r2SCAN+rVV10 predicts that Co3Ni (Imm2) has a density of states within about 0.4 eV of the Fermi energy of 0.811 states/eV per atom, a spin polarization near E<sub>F</sub> of -67.64 % and a maximum local spin moment of 1.843 μB.
DFT (LDA) predicts that MoVS2Se2 (P3m1) has a density of states within about 0.4 eV of the Fermi energy of 0.406 states/eV per atom, a spin polarization near E<sub>F</sub> of -5.20 % and a maximum local spin moment of 0.283 μB.
DFT-PBEsol gives Mn<sub>6</sub>InGaC<sub>2</sub> (R-3m) ((2+2) SL) a density of states within about 0.4 eV of the Fermi energy of 0.917 states/eV per atom, a spin polarization near E<sub>F</sub> of -28.84 % and a maximum local spin moment of 1.483 μB.
DFT-PBEsol gives Sc<sub>2</sub>AlGaN<sub>4</sub> (P3m1) ((1+1) SL) a single-crystal elastic constant C44 of 61.25 GPa.
DFT-PBE predicts that BaCdAsF (P4/nmm) has a volume of 24.0 Å3/atom.
DFT-PBE gives HfZrTi<sub>2</sub>Ge<sub>4</sub> (Pmm2) ((1+1) SL) a density of states within about 0.4 eV of the Fermi energy of 0.535 states/eV per atom.
r2SCAN+rVV10 predicts that a sheet of MoTe2 (two layers, parallel, Te over Te) has a computed E<sub>g</sub> (direct) of 1.259 eV.
DFT-PBEsol gives Bi2FeRuO6 (R3) (2 + 2 superlattice) (remark: doubtful) a ΔE<sub>f</sub> of -1.14 eV/atom.
PET-OMAD-S+D3(BJ) (machine-learned potential) predicts that a sheet of MoSe2 (two layers, turned 180°, Se over Mo) has a bilayer E<sub>bind</sub> per unit area of 0.842 J/m2.
DFT-PBE predicts that Li<sub>2</sub>MgAg (P4/mmm) ((1+1) SL) has a crystallographic density D<sub>x</sub> of 3.377 g/cm3, an average nearest-neighbor distance of 2.900 Å, an a-axis length of 4.101 Å, a length of lattice vector c of 4.270 Å, a mean Mg–neighbor distance (8 nearest neighbors) of 2.930 Å and a mean Ag–neighbor distance (8 nearest neighbors) of 2.930 Å.
Stillinger-Weber (force field) predicts that CdHgZn2Se2Te2 (Pm) (1 + 1 superlattice) has a bulk modulus K of 54 GPa.
DFT-PBE gives Fe2CoAg (Pmmm) a magnetic moment of 1.75 μB/atom.